DFT results

When P63/mmc Ti(10-11) on Pm-3m ScF3(110) is calculated with r²SCAN+rVV10, the shortest film–substrate distance is 2.01 Å and the interface dipole Δ is -1.71 eV.
We ran r²SCAN+rVV10 on Ti (0001) [P6_3/mmc] grown on Rb2Se (111) [Fm-3m] and found that its shortest film–substrate distance is 2.76 Å and its interface dipole Δ is 4.45 eV.
We ran r²SCAN+rVV10 on Pt (110) [Fm-3m] grown on LaGaO3 (100) [Pnma], lattice match 2 and found that its shortest film–substrate distance is 1.98 Å and its interface dipole Δ is 0.404 eV.
When Fe (110) [Im-3m] grown on SrSnO3 (001) [Pnma], lattice match 2 is calculated with r²SCAN+rVV10, the shortest film–substrate distance is 1.90 Å and the interface dipole Δ is 1.15 eV.
We ran r²SCAN+rVV10 on P63/mmc NiSb(0001) on P63mc CdBr2(0001) [4H polytype] and found that its shortest film–substrate distance is 2.32 Å and its interface dipole Δ is 0.496 eV.
When ThIr5 (0001) [P6/mmm] grown on Li3Sb (111) [Fm-3m] is calculated with r²SCAN+rVV10, the shortest film–substrate distance is 2.45 Å and the interface dipole Δ is 2.59 eV.
When YB12 (100) [Fm-3m] grown on C (110) [Fd-3m], lattice match 2 is calculated with r²SCAN+rVV10, the shortest film–substrate distance is 1.61 Å and the interface dipole Δ is -0.783 eV.
When WO3 (001) [P4/nmm] grown on Bi2SiO5 (100) [Cmc2_1] is calculated with r²SCAN+rVV10, the shortest film–substrate distance is 2.06 Å and the interface dipole Δ is 0.204 eV.
When Fddd TiSi2(111) on P42/mnm SnO2(100), fit 2 is calculated with r²SCAN+rVV10, the shortest film–substrate distance is 1.62 Å and the interface dipole Δ is -1.57 eV.
We ran r²SCAN+rVV10 on TmMg (110) [Pm-3m] grown on HfSiO4 (101) [I4_1/amd] and found that its shortest film–substrate distance is 2.19 Å and its interface dipole Δ is 1.76 eV.
We ran r²SCAN+rVV10 on Pnma PdSi(101) on Fm-3m NaBr(100), fit 2 and found that its shortest film–substrate distance is 2.81 Å and its interface dipole Δ is 1.01 eV.
We ran r²SCAN+rVV10 on Fm-3m Au(111) on Pnma NdRhO3(100) and found that its shortest film–substrate distance is 2.18 Å and its interface dipole Δ is 0.640 eV.